When the cesium potassium indium phosphide CsK2InP2 (Ibam) is calculated with r2SCAN+rVV10, the energy of formation is -0.50 eV/atom.
When the barium cerium indium bromide BaCeInBr6 (P-31c) is calculated with r2SCAN+U, the energy of formation is -1.96 eV/atom.
When the cesium rubidium magnesium chloride Cs2RbMgCl5 (Immm) is calculated with r2SCAN+rVV10, the energy of formation is -2.29 eV/atom.
We ran r2SCAN on Sc3Co2IrSn3 intermetallic (P-62m) and found that its energy of formation is -0.55 eV/atom.
We ran r2SCAN+rVV10 on C5H9N2O8Yb (C2221) and found that its energy of formation is -1.04 eV/atom.
We ran r2SCAN on HfTiCu intermetallic (P4/nmm) and found that its energy of formation is -0.12 eV/atom.
When Rb4P21I (Cmcm) is calculated with r2SCAN+rVV10, the energy of formation is -0.36 eV/atom.
We ran r2SCAN on the lanthanum cobalt silicide LaCo9Si4 (I4/mcm) and found that its energy of formation is -0.39 eV/atom.